Calculated properties

EuIrGe2 in R-3m
functional: PBEsol+SOC
DOS within ~0.2 eV of EF: 1.263 states/eV per atom
largest local spin magnetic moment μ_spin: 6.383 Bohr magnetons
maximum on-site orbital magnetic moment (absolute value): 0.447 Bohr magnetons

Mg2SeTe in I-42d, at 4.5 GPa
functional: PBEsol
average volume per atom: 27.0 Å^3/atom

CsLiZrF6 in P312
functional: r2SCAN+rVV10
ΔEf: -3.69 eV atom⁻¹

In2BiTe in R-3m
functional: LDA
ΔEf: -0.15 eV atom⁻¹

Mg6ZnSi in Pm-3
functional: MS-PBEl
remark: doubtful
DOS within ~0.2 eV of EF: 0.310 states/eV per atom

ordered Cs0.2K0.8Cl in Immm
functional: PET-OMat-S (machine-learned potential)
average volume per atom: 35.1 Å^3/atom

Rh10SnPb in C2/m, +2% uniaxial strain along [100]
functional: PET-OMat-S (machine-learned potential)
minimum optical phonon frequency ω_min at the Γ point (imaginary modes negative): 74.12 1/cm

CuPd3 in I4/mmm
functional: r2SCAN
average volume per atom: 14.2 Å^3/atom